{"formula": "LiSbTe2", "sg": "Fd-3m, No. 227", "xc": "r2SCAN", "calculated band-gap energy [eV]": 1.13}
{"formula": "K4RhPdC4", "sg": "P-3m1, No. 164", "xc": "r²SCAN+rVV10", "total magnetic moment per atom [μB per atom]": 0.10}